When an Ir atom occupying an Al lattice site in α-aluminum oxide in R-3c (defect charge q = 0, n_def = 1 × 10^20 cm^-3, orientation-averaged) is calculated with HSE06 (partly with r²SCAN force constants) + T-matrix and Boltzmann transport (remark: the same calculation in r2SCAN missed its lab check), the lattice thermal conductivity at 200 K is 37.2 W/(m K), the lattice thermal conductivity at 400 K is 19.0 W/(m K) and the lattice thermal conductivity at 600 K is 13.4 W/(m K).
When Sc-doped polar orthorhombic ZrO2 (Pca2₁) with Sc on 6.25% of cation sites and charge-compensating vacancies on 1.56% of O sites (biaxially strained (-2%) (111) film, single Zr30Sc2O63 SQS, coherent polarization reversal by exchange of the polar and nonpolar spacer layers) is calculated with r²SCAN+rVV10, the volume per cation site (at the transition state) is 33.32 Å³ and the computed band gap (at the transition state) is 4.1 eV.
When a surface Rh atom (bonded to 9 Rh, and to B of the adsorbate; 0.1 Å below the adsorbate-free surface's top heavy atom) beside intact adsorbed BCl3 on bare Rh(111) (coverage 1.01 per nm²) is calculated with RPBE ΔSCF on r²SCAN+rVV10 geometries (remark: its lab check passed, but had no case like this; at best metastable, as a reacted form is lower), the core-level Rh 3d5/2 binding energy (from the Fermi level, calibrated to one measured line) is 307.03 eV and the core-level Rh 3d5/2 binding-energy shift (relative to the substrate's own line) is -0.19 eV.
We ran r²SCAN+rVV10 on the reaction Si-O + H2O → Si-OH + H-O of one molecule with one Si-O bond in amorphous phase of Si2N2O (at one 1.67 Å bond picked for a low product, with the attacked Si bonded to 2 O and 2 N, and the leaving O to 2 Si at an angle of 89° to the bond, in the product) (remark: a learned potential made the glass; other bonds change too) and found that its Bader charge of the attacked Si is 3.18 e, its Bader charge of the leaving O is -1.48 e, its Bader charge of the molecule's O is -1.51 e and its Bader charge of the transferred H is 0.65 e.
When the 180° domain wall on (100) in polar orthorhombic (Pca21) HfO2 (with the tetragonal pattern kept and the polar layers in register, strained across the polar axis by 0% along a and +3% along b) is calculated with DFT-r2SCAN (remark: not checked against measurements), the wall energy is 185.3 mJ/m², the barrier for the whole wall to move one step (with oxygen staying in its cation tetrahedron) is 132.3 mJ/m² and the change in polarization across the wall (with oxygen staying in its cation tetrahedron) is 95.7 μC/cm².
When a B atom occupying a Si lattice site complexed with an O atom occupying a N lattice site in beta-silicon nitride (charge 0, on the N site with 3 Si at 1.73 Å, atom: Si with 1 O at 1.65 Å and 3 N at 1.73 Å, 1.6 Å from the defect) is calculated with DFT-r2SCAN, the Bader charge of Si (ground state) is 3.12 e and the change in the Bader charge of Si (from the perfect crystal) is 0.04 e.
When a Mg atom occupying a Zn lattice site complexed with a Zn-site vacancy in InGaZnO4 (IGZO) in P2/m (Ga and Zn ordered in rows, charge -1, spin 1/2, about C1 symmetry, nucleus: O with 2 Ga at 1.87 to 2.15 Å and 2 Zn at 2.00 to 2.03 Å, 2.53 Å from the atom with the most spin) is calculated with DD-PBE0 on HSE06 geometries (remark: this charge is never the stable one), the isotropic ¹⁷O hyperfine coupling a is -10.9 MHz, the axial ¹⁷O hyperfine coupling b (A∥ = a + 2b) is -13.1 MHz, the quadrupole coupling eQVzz/h of ¹⁷O is -2.81 MHz and the net spin on the atom (in its Voronoi cell) is 0.071 electrons.
We ran r²SCAN+rVV10 on the band of the bend of GeH bonded to two Si (mixed with the bend of H bonded to Ge and Si; the higher in wavenumber of 2 such; one mode per cell) at the reacting site after the step H* + H* → H2(g) (with both atoms from the first of two neighbouring top atoms that aren't dimerised (SiH-H and GeH-H); each site atom also has an outer H) on hydrogen-terminated Si(001) 2×1 surface (A_cell = 2.4 nm²) (remark: the product may have lower forms) and found that its share of the named motion in the band is 74 %.